DFT results

Crystal  Symmetry  Method  Energy of mixing from LiTaO3 and AgTaO3 in the R3c structure [meV/atom]
LiAgTa₂O₆ (lithium silver tantalum oxide)  R3, No. 146  B3LYP  26.04